Ga<sub>3</sub>PtRu<sub>2</sub> (space group #65) was studied in r2SCAN meta-GGA, where its formation enthalpy equals -0.50 eV/atom.

Within r2SCAN+rVV10, YTl<sub>9</sub>Te<sub>6</sub> (space group #87) is found to have a formation enthalpy of -0.57 eV/atom.

AlZn<sub>4</sub>Cu<sub>5</sub> (space group #123) was studied in r2SCAN meta-GGA, where its formation enthalpy equals -0.14 eV/atom.

PtPdYCa (space group #216) was studied in r2SCAN meta-GGA, where its formation enthalpy equals -0.97 eV/atom.